| crystal | symmetry | method | maximal altermagnetic spin-splitting energy [eV] | mean altermagnetic band splitting [eV] | E(lowest non-altermagnetic order) − E(lowest altermagnetic order) [meV per magnetic atom] |
|---|---|---|---|---|---|
| Co2O(PO4) | C2/c | r2SCAN+U | 0.47 | 0.082 | 32.9 |